DFT results

A neutral Se vacancy in ordered WSe0.5Te1.5 in P-6m2 (pure-element reservoirs, 48-atom supercell) was studied in PET-OMat-S (machine-learned potential) (remark: doubtful: it includes the strain energy of another functional's geometry), where its ΔE_f equals 3.44 eV.
Neutral antisite Sn on the In sublattice (site 3 of 3) in Au4In3Sn3Sb2 in Cm (pure-element reservoirs, 36-atom supercell) was studied in GGA-PBEsol, where its ΔE_f equals 0.16 eV.
Within mBEEF, neutral antisite Mg on the Zn sublattice (site 2 of 2) in MgZn2O3 in Pmn2_1 (pure-element reservoirs, 48-atom supercell) (remark: doubtful: it includes the strain energy of another functional's geometry) is found to have a ΔE_f of -2.59 eV.
A neutral Y-on-Rh antisite (site 2 of 3) in Y4Rh3Bi8 in P-4m2 (30-atom cell, from the pure elements) was studied in SevenNet-0 (machine-learned potential), where its ΔE_f equals 0.61 eV.
Neutral antisite Al on the Sc sublattice in Sc3AlO in Pm-3m (pure-element reservoirs, 40-atom supercell) was studied in HSE (remark: doubtful: it includes the strain energy of another functional's geometry), where its ΔE_f equals 1.74 eV.
Within LDA, a neutral Te-on-Cd antisite (site 4 of 6) in Cd2STe in P3m1 (36-atom cell, from the pure elements) (remark: doubtful: it includes the strain energy of another functional's geometry) is found to have a ΔE_f of 1.92 eV.
Within LAK, neutral Cu at an interstitial site in KNaTiF6 in P312 (pure-element reservoirs, 27-atom supercell) (remark: doubtful: it includes the strain energy of another functional's geometry) is found to have a ΔE_f of 2.12 eV.
Within r2SCAN+SOC, neutral antisite La on the Pd sublattice (site 1 of 3) in La2PtPd5 in Pbam (pure-element reservoirs, 32-atom supercell) (remark: doubtful: it includes the strain energy of another functional's geometry) is found to have a ΔE_f of 1.28 eV.
Within PET-OMat-S (machine-learned potential), neutral antisite P on the As sublattice (site 2 of 3) in Ga5Al2PAs6 in I-4m2 (pure-element reservoirs, 28-atom supercell) is found to have a ΔE_f of -0.13 eV.
A neutral Ba vacancy in BaMgGe in P2_13 (pure-element reservoirs, 24-atom supercell) was studied in PET-OMat-S (machine-learned potential), where its ΔE_f equals 2.69 eV.
A neutral In-on-Ti antisite in TiIr2In in I4/mmm (32-atom cell, from the pure elements) was studied in r²SCAN, where its ΔE_f equals 2.25 eV.
Neutral antisite Ir on the Pt sublattice in Mo3IrPtAl3 in R3 (pure-element reservoirs, 32-atom supercell) was studied in PET-MAD-S 1.6 (machine-learned potential), where its ΔE_f equals -0.19 eV.
Within r²SCAN, a neutral Sb vacancy (site 1 of 3) in Ca2Rh3CuSb4 in P-4m2 (pure-element reservoirs, 30-atom supercell) is found to have a ΔE_f of 1.72 eV.
Within r2SCAN+D3(BJ)-ATM, a neutral Ti vacancy (site 2 of 4) in Ti4V2C3N3 in P4mm (pure-element reservoirs, 48-atom supercell) is found to have a ΔE_f of 6.54 eV.
Within GGA-PBEsol, a neutral B interstitial in UFe2B6 in Immm (27-atom cell, from the pure elements) is found to have a ΔE_f of 3.29 eV.
Within GGA-PBEsol, a neutral S vacancy in CaLaCuSSe2 in Cmcm (pure-element reservoirs, 36-atom supercell) is found to have a ΔE_f of 4.24 eV.
Within HSE, neutral O at an interstitial site in Hg3SeTe2 in P3m1 (pure-element reservoirs, 36-atom supercell) (remark: doubtful: it includes the strain energy of another functional's geometry) is found to have a ΔE_f of 0.25 eV.
Within HSE, a neutral Ca-on-Ba antisite (site 1 of 2) in Ba3CaFe2O9 in P-3m1 (30-atom cell, from the pure elements) (remark: doubtful: it includes the strain energy of another functional's geometry) is found to have a ΔE_f of 0.41 eV.
Within r²SCAN, a neutral Cu vacancy in Au2Cu2Sn in P4/mbm (pure-element reservoirs, 30-atom supercell) (remark: doubtful) is found to have a ΔE_f of 0.08 eV.
Within r2SCAN+D3(BJ), neutral antisite Se on the Pt sublattice (site 2 of 5) in ordered PtS0.8Se1.2 in P3m1 (pure-element reservoirs, 60-atom supercell) is found to have a ΔE_f of 2.14 eV.
Neutral H at an interstitial site in MgZn6O7 in Cm (pure-element reservoirs, 28-atom supercell) was studied in BEEF-vdW (remark: doubtful: it includes the strain energy of another functional's geometry), where its ΔE_f equals 1.98 eV.
A neutral N vacancy (site 4 of 6) in TaW2N3 in P3m1 (48-atom cell, from the pure elements) was studied in PET-OMat-S (machine-learned potential), where its ΔE_f equals 1.65 eV.
A neutral In interstitial in La12Y3In in P4/mmm (32-atom cell, from the pure elements) was studied in r²SCAN, where its ΔE_f equals -0.10 eV.
Within BEEF-vdW, neutral N at an interstitial site in UCoAs2 in P4/nmm (pure-element reservoirs, 32-atom supercell) (remark: doubtful: it includes the strain energy of another functional's geometry) is found to have a ΔE_f of 0.79 eV.